Calculated properties

1. Si(001)-2×1 surface without adsorbates, band of the symmetric Si-Cl stretch of Cl bonded to Si (mixed with the Si-Si stretch of SiH bonded to two Cl and Si; one mode per cell) at the reacting site after the step SiH2Cl2(g) → SiHCl2* + H* (at the two atoms of one dimer (bare Si and bare Si)), 2.4 nm² surface cell: DFT (PBEsol) (remark: not checked against measurements; the product may have lower forms) infrared intensity (per cell, field normal to the surface) 25 km/mol